GaNbO4 [P2/c] by vdW-DF2 -> Debye temperature from elastic constants 523.1 K
K₂SBr₆ [Fm-3m, No. 225] by DFT-r2SCAN -> formation enthalpy -1.01 eV atom⁻¹
manganic fluoride [Pm-3m, No. 221] by DFT-PBEsol -> electronic density of states near the Fermi level (within about 0.2 eV) 0.138 states/eV per atom, spin polarization ratio near the Fermi energy 100 %, largest local spin magnetic moment μ_spin 3.453 Bohr magnetons; vs experiment: MnF3 (monoclinic, C2/c): ordered moment 4 μB (for Mn, neutron diffraction)
YAsO₃ [R3m, No. 160] by DFT-HSE06 -> formation enthalpy -2.55 eV atom⁻¹
SrCaCdAsSb [Cmc21] by DFT-HSE06 (remark: without LO-TO splitting) -> maximum zone-center phonon frequency (no LO-TO splitting) 216 cm^-1
KLi2LaP2 [P-3m1] by MGGAC -> conduction-band effective mass 0.88 m0
ScCo₂BSi [I4mm, No. 107] by r2SCAN+rVV10 -> average volume per atom 11.5 Å3/atom
Pd₂HgCu₃ [P4/mmm, No. 123] by DFT-HSE06 -> formation enthalpy -0.16 eV atom⁻¹